{"compound": "Hf2Ru5B2As", "space_group": "P4/mbm", "method": "r2SCAN meta-GGA", "mean Bader charge on hafnium atoms [e]": 1.74, "mean Bader charge on ruthenium atoms [e]": -0.51, "mean Bader charge on boron atoms [e]": -0.36, "mean Bader charge on arsenic atoms [e]": -0.21}
{"compound": "Pd3Cu3In2", "space_group": "#47", "method": "r2SCAN meta-GGA", "real relative permittivity (n² − k²) at 633 nm": -9.1, "imaginary permittivity ε″ at 633 nm": 14}
{"compound": "Zr2FeCu", "space_group": "#123", "method": "r2SCAN meta-GGA", "maximum ρλ over the transport axes [×10⁻¹⁶ Ω m²]": 18.4}
{"compound": "ScAg3Au", "space_group": "#8", "method": "r2SCAN meta-GGA", "mean Bader charge on scandium atoms [e]": 1.63, "mean Bader charge on silver atoms [e]": -0.27, "mean Bader charge on gold atoms [e]": -0.84}